crystal; symmetry; functional; result
tetragonal Ba4Np3S10; I4/mmm; r²SCAN+rVV10; "E_above_hull 68 meV atom⁻¹; cohesive energy Ec 5.33 eV per atom; density 5.29 g/cm3; SOC-corrected formation energy -2.124 eV per atom"
monoclinic VMoRh3; C2/c; r2SCAN meta-GGA; "perceptual lightness L* 86; a* value 1; CIELAB b* -1; C*ab 1"
CsCeSn2Cl8; P-1; r²SCAN+U; "E_above_hull 64 meV atom⁻¹; density 3.19 g/cm3"
monoclinic Fr6I2Cl3; C2/m; r²SCAN+rVV10; formation energy -1.79 eV per atom
orthorhombic Sm3SbO7; Cmcm; r2SCAN meta-GGA; "a-axis hole effective mass 0.79 m0; b-axis hole effective mass 3.2 m0; hole effective mass along the c axis 3.9 m0"
MgHf2TiN4; Imma; r2SCAN meta-GGA; "unscreened free-carrier plasma energy ħω_p 5.20 eV; unscreened plasma energy (minimum over polarisation directions) 5.00 eV; lowest plasmon frequency 14.56 eV; −ε′/ε″ (633 nm) 0.54; fraction of incident sunlight absorbed by an opaque specimen 44 %; VLT (10 nm film) 77 %"
C6H11BrO2; P21/c; r²SCAN+rVV10; "C 2p orbital occupancy per atom 2.9; carbon 2p band centre (filled states only, valence band top at zero) -3.89 eV; H 1s orbital occupancy per atom 0.7; hydrogen 1s band centre (filled states only, valence band top at zero) -4.30 eV; O 2p orbital occupancy per atom 4.7; oxygen 2p band centre (filled states only, valence band top at zero) -3.40 eV"
La6Rh2Ir; P21/c; r2SCAN meta-GGA; "Bader volume averaged over La sites 30.2 Å3; Bader volume averaged over Rh sites 33.4 Å3; Bader volume averaged over Ir sites 32.1 Å3"